crystal	system	method	remark	energy barrier with respect to the adsorbed state [eV]	E_TS relative to the separated reactants [eV]
amorphous Al2O3 with 7.2 OH per nm²	reaction O-H* + SiMe2(nBu)(NMe2) → O-SiMe2(nBu)* + HNMe2 (SiMe2(nBu)(NMe2) = butyl(dimethylamino)dimethylsilane), 2.22 nm² cell	ωB97M-V//r²SCAN+rVV10	r2SCAN+rVV10 missed its lab check on barriers; a lower path may exist; one patch of a glass that a learned potential made; the slab has a lower form	1.11	-0.46